First-principles data

Q: What does r²SCAN (VASP, relaxed, k points: 4) give for the P-on-Si substitution with 4 Ti and 4 Si neighbours in the film of the a-Ti0.33Si0.67-on-Si contact (site 12, sample 1)?
A: The E_seg relative to the bulk is -0.72 eV, the electron SBH shift is 0.027 eV and the volume increase due to the dopant is -1.20 Å^3.

Task: estimate the r²SCAN (VASP, relaxed, k points: 4) result for the As dopant occupying Si site 1 in plane 2 of an amorphous Ti0.50Si0.50 contact to Si (1 Ti and 4 Si nearest neighbors, sample 7).
Answer: E_seg relative to the bulk -0.25 eV, electron SBH shift -0.159 eV and volume increase due to the dopant 1.06 Å^3

Task: estimate the r²SCAN (our DFT code, on VASP's structure, k points: 4, spin orbit: False) result for P_Si at the a-Pt0.50Si0.50/Si contact (plane 3, site 1, 4 Si neighbours, sample 3).
Answer: E_seg relative to the bulk -0.94 eV and electron SBH shift -0.614 eV

Task: estimate the r²SCAN (VASP, relaxed, force limit: 0.01) result for substitutional B on Ge site 3 (4 Ti and 3 Si neighbors) in the amorphous Ti0.50(Si,Ge)0.50 contact film on Si0.5Ge0.5 (wide sample 3).
Answer: E_seg relative to the bulk -0.94 eV, electron SBH shift -0.043 eV and volume increase due to the dopant -16.8 Å^3

Task: estimate the HSE06+SOC result for sulfur incorporated interstitially in an amorphous Ti0.50Si0.50 film contacting Si (site 3 of sample 6, with 1 titanium and 4 silicon neighbors).
Answer: E_seg relative to the bulk -1.88 eV and electron SBH shift 0.023 eV

Task: estimate the r²SCAN (VASP, unrelaxed) result for phosphorus incorporated on the silicon site surrounded by 3 Ti, 2 Ge and 1 Si (plane 1, site 1) in sample 3 of Si0.5Ge0.5 contacted with amorphous Ti0.62(Si,Ge)0.38.
Answer: E_seg relative to the bulk -1.22 eV and electron SBH shift -0.176 eV

Q: What does r²SCAN (VASP, unrelaxed, spin orbit: False) give for Sb for Si in plane 1 (site 1, with 4 Si as neighbours) at a contact of amorphous Ti0.50Si0.50 on Si, sample 20?
A: The E_seg relative to the bulk is -0.57 eV and the electron SBH shift is -0.430 eV.

Q: What does HSE06+SOC give for B for Si in plane 1 (site 1, with 1 Ti and 4 Si as neighbours) at a contact of amorphous Ti0.50Si0.50 on Si, sample 23?
A: The E_seg relative to the bulk is -0.89 eV and the electron SBH shift is 0.214 eV.